Task: estimate the DFT-PBEsol result for zircon-type LuPO₄(110) surface (film thickness 7.2 Å).
Answer: electron affinity 3.0 eV

Q: What does DFT (LDA) give for zinc-blende HfC(110) surface (film thickness 3.6 Å)?
A: The electron affinity is 3.5 eV.

Q: What does HSE06@PBE give for aragonite-type PbCO₃(010) surface (film thickness 5.2 Å)?
A: The electron affinity is 2.4 eV.

Task: estimate the RPBE result for HfSiO₄(110) surface (F-43m) (film thickness 11.7 Å).
Answer: electron affinity 4.7 eV